| formula | space group | case | theory | remark | result |
|---|---|---|---|---|---|
| an isolated pair of neutral Ne atoms | - | lowest electronic state found, relative to the separate atoms | scalar-relativistic LDA | the same calculation in r2SCAN missed its lab check on noble gases' repulsion below 80 eV | interatomic potential at 1.4 Å 5.488 eV; interatomic potential at 1.5 Å 3.366 eV; interatomic potential at 1.6 Å 2.044 eV; interatomic potential at 1.8 Å 0.717 eV; interatomic potential at 2 Å 0.221 eV; interatomic potential at 2.2 Å 0.046 eV |
| the gas-phase reaction Al(OiPr)3 → Al(OH)(OiPr)2 + propene | - | - | r2SCAN-D4//PBE0-D3(BJ) | not checked against measurements | enthalpy of reaction at 298 K 62.4 kJ/mol |
| Cu (111), bare | - | reaction Hf(NMe2)4 → C8H23HfN4* + H* (by C-H scission; Hf(NMe2)4 = tetrakis(dimethylamido)hafnium) at a full inhibitor layer of acetic acid (bound by AcOH → C2H3O2* + ½ H2; 6.7 per nm²), A = 1.48 nm² per cell | rev-vdW-DF2//r2SCAN+rVV10 | not checked against measurements; the inhibitors move aside, over an unknown barrier | ETS relative to the separated reactants 0.89 eV; activation barrier from the adsorbed state 1.36 eV; energy change of reaction from isolated reactants to adsorbed products -0.12 eV |
| Y-for-Hf substitution at the (100)-plane 180° ferroelectric domain wall in o-phase (Pca2_1) HfO2 | - | same tetragonal distortion in both domains, no polar-layer offset, q = -1, defect at nonpolar parent coordinates (0, 0, 0), 51 Å² of DW per defect, DW motion without O leaving its cation tetrahedron | LDA on r2SCAN+rVV10 geometries | not checked against measurements; the fixed cell favours places midway through a step; depends on the cell's width; uncorrected for its images' field, which can attract the wall | barrier to the wall stepping through the defect in the more favourable direction 0.083 eV; domain-wall step barrier through the defect, harder direction 0.083 eV; overall migration barrier of the domain wall past the defect in the easier direction 0.384 eV; ΔE_barrier for the DW to pass the defect, overall, harder direction 0.387 eV |
| slab model of the orthorhombic Pca21 HfO2 (111) surface (free-standing, 5 cation layers) | - | polar axis c, positive face has 1 O swapped out for N and negative face gains an equal number of H⁺ per 45 Å² cell | one-shot HSE06 on r2SCAN+rVV10 orbitals and geometries | not checked against measurements; sensitive to the arrangement of H; the k-mesh can miss a band edge | electron affinity χ of the positively poled surface, referenced to the bulk conduction band minimum 1.40 eV; electron affinity from the bulk CBM at the negative polar surface 1.03 eV |
| bare wurtzite ZnO(10-10) | - | reaction Zn(tfac)2* + 2 H* (on O) → Zn vacancy holding 2 H + Zn(tfac)2(g) (tfac = trifluoroacetylacetonate) at a top Zn atom (originally bonded to 3 O), 1.34 nm² cell | rev-vdW-DF2//r2SCAN+rVV10 | not checked against measurements; a state may be metastable; crowded by its periodic images | E_des of the etch product 2.54 eV |
| the reaction SiClF* → SiCl* + F* on Si-terminated C54-TiSi2(111) precovered with 17.6 Si per nm² | - | 1.36 nm² cell | harmonic transition-state theory on RPBE//rev-vdW-DF2 | the surface itself rearranges; the layer rearranges into a lower form than its reference; the layer has a lower arrangement that the search missed; the search may have missed a lower arrangement of the layer | log10 of the rate constant of the forward reaction in s⁻¹ at 200 °C 1.1; log10 of the rate constant of the forward reaction in s⁻¹ at 300 °C 3.2; log10 of the rate constant of the forward reaction in s⁻¹ at 400 °C 4.6 |
| gaseous HI | - | name: hydrogen iodide | PBE0-D3(BJ)//ωB97X-D3(BJ) | - | first vertical ionization energy 10.25 eV |
| gaseous BF3(NCMe) | - | name: (acetonitrile)trifluoroboron | ωB97M-V without VV10//ωB97X-D3(BJ) | not checked against measurements | mean static electronic polarisability 6.89 Å3 |
| polar orthorhombic (space group No. 29) ZrO2 co-substituted with Al (6.25% of cation sites) and Ga (6.25% of cation sites) plus compensating O-site vacancies (3.12% of O sites) | - | σ = 0, single SQS configuration, Zr28Al2Ga2O62 | hybrid DFT (HSE06) | not checked against measurements; the polar phase is strongly distorted | bulk modulus K (VRH) 176 GPa; GH 74 GPa |
| hydroxylated (-111) surface of monoclinic ZrO2 with 4.5 bridging OH groups per nm² | - | Si atom (in C4H12NSi; bonded to 2 H and N, and to O of the surface) of the adsorbed product of the step O-H* + SiH2(NEt2)2 → O-SiH2(NEt2)* + HNEt2, θ = 0.75 nm⁻² | r2SCAN ΔSCF on r2SCAN+rVV10 geometries | its lab check passed, but had no case like this; the product may have lower forms | Si 2p3/2 core-electron binding energy (CEBE) from the adsorbate-free substrate's vacuum level on a scale anchored to one measured line 106.11 eV |
| non-crystalline Si3N4 with 4.3 surface NH2 and 4.3 surface NH per square nanometer | - | tetrakis(dimethylamido)hafnium adsorbed on a full inhibitor layer of butylamine (bound by BuNH2 → C4H11N*; 1.7 per nm²), less one molecule per cell,, A = 1.16 nm² per cell | r2SCAN+rVV10 | one patch of a glass that a learned potential made; the slab has a lower form | nearest-neighbour distance from the molecule's N to surface H 2.03 Å; nearest-neighbour distance from the molecule's Hf to surface N 2.39 Å; z(Hf, precursor) − z(top heavy atom, undisturbed layer) -1.2 Å; net QTAIM (Bader) charge of the adsorbed species -0.07 e |
| α-cristobalite SiO2(101) surface with 4.9 single silanols/nm² | - | etch step (*NH)(*O)2SiF + HF(g) → (*NH)(*O)SiF2 + *OH (HF breaking the Si-O back bond; NH in place of one of the site's O neighbours), simulation cell of 1.63 nm² | rev-vdW-DF2//r2SCAN+rVV10 | r2SCAN+rVV10 missed its lab check on barriers | activation energy from the adsorbed state 1.45 eV; TS energy relative to isolated reactants 0.82 eV; reverse barrier 0.38 eV |
| AuCl⁺ + NH3 + 2e⁻ channel in electron ionization of gas-phase AuCl(NH3) | - | - | r2SCAN-D4//ωB97X-D3(BJ) | not checked against measurements | 0 K thermochemical limit for the reaction 12.36 eV |
| non-crystalline In-Zn oxide of metal composition In:Zn = 5:1 | - | O atom (bonded to 4 In; 3.19 Å from the defect) at an O vacancy holding one H (charge -1; as H on metal; the missing O was bonded to 3 In; nearest metals In at 1.9 Å, In at 2.0 Å, In at 2.4 Å, In at 2.7 Å and Zn at 4.0 Å) | HSE06 on r2SCAN geometries | such values missed their lab check; a learned potential made the glass; the structure isn't a minimum in HSE06; it may ionize in a larger cell; metals trap two of the electrons, and in HSE06 such forms are almost never as stable as charge +1; the sign means little, as η is near 1 | nuclear quadrupole coupling constant C_Q of ¹⁷O -2.31 MHz |
| non-crystalline Ga-Zn oxide of metal composition Ga:Zn = 1:5 | - | Zn atom (bonded to 4 O; to 5 O without the defect; 4.00 Å from the defect) at interstitial H (charge -1; as H on metal; nearest metals Zn at 1.6 Å, Zn at 1.7 Å, Zn at 3.2 Å, Zn at 3.2 Å and Zn at 3.2 Å) | DFT (r2SCAN) | such values missed their lab check; a learned potential made the glass; usually not the lowest form at this charge; the sign means little, as η is near 1 | ⁶⁷Zn quadrupolar coupling constant C_Q -41.3 MHz; quadrupole asymmetry parameter η 0.95 |
| tetragonal Ti2CN | I4_1/amd | hydrogen trapped by the nitrogen vacancy, nearest neighbors of H: 6 Ti | RPBE on rescaled r2SCAN geometries | not checked against measurements | Eb of interstitial H to the vacancy (no ZPE, Eb > 0 for attraction) 2.01 eV; trapping energy of interstitial hydrogen at the vacancy (positive if trapping is favourable, including r2SCAN zero-point energy) 2.17 eV |
| aqueous YF2(H2O)-OY(OH)2(H2O) + HCl reaction (Y–O cleavage, Y2O3 cluster model) | - | with 3 extra waters treated explicitly, 1 mol L⁻¹ preassembled etchant, metal first coordinates the incoming group | LC-ωPBE-D3(BJ)/SMD//B3LYP-D4 | this method missed its lab check; in ωB97M-V/SMD it lies below a neighboring minimum, so is no barrier from that side; includes the metal's uptake of water; the metal may hold too few waters; forms with a further bridge, which can be much lower, were left out | Gibbs free energy change ΔG on going from the separated reactants to the second TS (Y–O scission) at 25 °C -104.1 kJ/mol |
| orthorhombic La2CuGe6 | Amm2 | r2SCAN-relaxed structure, b < a < c | DFT (PBEsol) | - | ρ₀λ product along a (constant mean free path approximation) 21.6 ×10⁻¹⁶ Ω m²; (ρ₀λ)_b, constant mean free path 19.1 ×10⁻¹⁶ Ω m²; c-axis ρ₀λ figure of merit in the constant-mean-free-path approximation 49.9 ×10⁻¹⁶ Ω m²; resistivity-mean free path product ρλ in the constant-λ approximation (from the orientationally averaged conductivity) 25.3 ×10⁻¹⁶ Ω m² |
| In-Ga-Zn oxide (amorphous, 4:2:3 metal atomic ratio) | - | O atom (bonded to 1 In, 1 Ga and 1 Zn at 1.84 to 2.10 Å), pristine, quenched model 1 | r2SCAN with semicore states | such values missed their lab check; a learned potential made the glass | nuclear quadrupole coupling constant C_Q of ¹⁷O 5.57 MHz |
| amorphous Al3O3N | - | - | HSE06 on r2SCAN+rVV10 cells | a learned potential made the glass | computed E_gap with localized tail states counted 4.70 eV |
| gas-phase dissociative ionization e⁻ + SnMe3(O2CH) → SnMe3 + O2CH⁺ (rearranged) + 2 e⁻ | - | - | ωB97M-V//ωB97X-D3(BJ) | not checked against measurements | 0 K thermochemical limit for the reaction 11.77 eV |
| La substituting for Si in a stack of amorphous SiO2 sandwiched between W(110) electrodes, with 1.8 nm⁻² of excess O | - | interface 1, a-SiO2 side, 9.5 Å from the electrode's surface plane, site bonded to 4 O, 8.8×10¹³ /cm² | hybrid DFT (HSE06) | one site in one model; a lone defect's would differ; a hybrid's energy for a metal is a doubtful reference; not checked against measurements | formation energy at the electrode's Fermi level (against double hcp La and Si) 0.54 eV |
| corundum (Al2O3) | - | Va_Al, lowest-energy structure taken separately for each charge | hybrid DFT (HSE06) | the supercell may bias an open shell's anisotropy; not checked against measurements | lowest principal value of the force dipole tensor at defect charge q = -1, Fermi level at the top of the valence band (positive when it dilates the crystal) 5.2 eV; elastic dipole tensor, middle principal component, q = -1, EF at VBM, positive if the defect expands the lattice 7.9 eV; maximum principal elastic dipole, charge -1, EF − E_VBM = 0 (positive for expansion) 10.3 eV |